Simulation summary

clean (110) surface of tungsten, reaction [C2H5S]* + HfCp(NMe2)3 → NMe2* + [C2H5S]Hf(C5H5)(NMe2)2 (HfCp(NMe2)3 = (cyclopentadienyl)tris(dimethylamido)hafnium) at a full inhibitor layer of diethyl sulfide (bound by Et2S → C2H5S* + C2H5*; 2.7 per nm²), 1.48 nm² surface unit cell, gas-phase pressure of 10 Pa by transition-state theory on optB88-vdW//r2SCAN+rVV10 (remark: not checked against measurements; from a constrained structure, not a true saddle; the final products' energy is unknown; with estimated vibrations) -> log10(r_net / s⁻¹) per site at 150 °C, competing reactions neglected -29.5, log10(r_net / s⁻¹) per site at 250 °C, competing reactions neglected -25.2, log10(r_net / s⁻¹) per site at 350 °C, competing reactions neglected -22.3
amorphous SiO2 with a methylated surface, used as a model of SiOCH, having 2.8 Si-CH3 and 1.4 OH per square nanometer, reaction [C4H11NSi]H* + RuO4 → [C4H11NSi]ORuO2(OH)* at a full inhibitor layer of bis(dimethylamino)dimethylsilane (bound by SiMe2(NMe2)2 + H* → SiC4H12N* + C2H7N; 0.7 per nm²), 1.45 nm² surface unit cell, gas-phase pressure of 10 Pa by transition-state theory on HSE06-D3(BJ)//r2SCAN+rVV10 (remark: not checked against measurements; its electronic state is in doubt; one patch of a glass that a learned potential made; the product can fall back, so it assumes a further step that takes 1 s; the slab may have a lower form; with estimated vibrations) -> log10(r_net / s⁻¹) per site at 150 °C, competing reactions neglected 4.1, log10(r_net / s⁻¹) per site at 250 °C, competing reactions neglected 3.8, log10(r_net / s⁻¹) per site at 350 °C, competing reactions neglected 3.4
clean (0001) surface of ruthenium, reaction Hf(MeCp)2Me(OMe) → C14H19HfO* + H* (by C-H scission; Hf(MeCp)2Me(OMe) = methoxo(methyl)bis(methylcyclopentadienyl)hafnium) at a full inhibitor layer of 3-hexyne (bound by hexyne → C6H9* + ½ H2; 3.2 per nm²), less one molecule per cell,, 1.57 nm² surface unit cell, gas-phase pressure of 10 Pa by transition-state theory on rev-vdW-DF2//r2SCAN+rVV10 (remark: not checked against measurements; assumes that the H is carried off; with estimated vibrations) -> log10(r_net / s⁻¹) per site at 150 °C, competing reactions neglected -8.3, log10(r_net / s⁻¹) per site at 250 °C, competing reactions neglected -7.6, log10(r_net / s⁻¹) per site at 350 °C, competing reactions neglected -7.1
amorphous Si3N4 surface with 4.3 NH2 nm⁻² and 4.3 NH nm⁻², reaction [C6H4N3]* + MoO2Cl2 → Cl* + [C6H4N3]MoO2Cl at a full inhibitor layer of benzotriazole (bound by benzotriazole + NH2* → C6H4N3* + NH3; 3.4 per nm²), 1.16 nm² surface unit cell, gas-phase pressure of 10 Pa by transition-state theory on HSE06-D3(BJ)//r2SCAN+rVV10 (remark: not checked against measurements; an unconfirmed saddle; its edge-sharing tetrahedra may be unusually reactive; one patch of a glass that a learned potential made; the slab has a lower form; with estimated vibrations) -> log10(r_net / s⁻¹) per site at 250 °C, competing reactions neglected -6.7, log10(r_net / s⁻¹) per site at 400 °C, competing reactions neglected -5.4, log10(r_net / s⁻¹) per site at 550 °C, competing reactions neglected -4.5
amorphous HfO2 with 6.7 OH per 100 Å² of surface, reaction [C5H7O2]* + HfCp2Cl2 → Cl* + [C5H7O2]Hf(C5H5)2Cl* (HfCp2Cl2 = dichlorobis(cyclopentadienyl)hafnium) at a full inhibitor layer of acetylacetone (enol) (bound by Hacac + OH* → C5H7O2* + H2O; 3.3 per nm²), less one molecule per cell,, 1.19 nm² surface unit cell, gas-phase pressure of 10 Pa by transition-state theory on HSE06-D3(BJ)//r2SCAN+rVV10 (remark: not checked against measurements; one patch of a glass that a learned potential made; the product can fall back, so it assumes a further step that takes 1 s; with estimated vibrations) -> log10(r_net / s⁻¹) per site at 150 °C, competing reactions neglected -11.4, log10(r_net / s⁻¹) per site at 250 °C, competing reactions neglected -11.8, log10(r_net / s⁻¹) per site at 350 °C, competing reactions neglected -12.1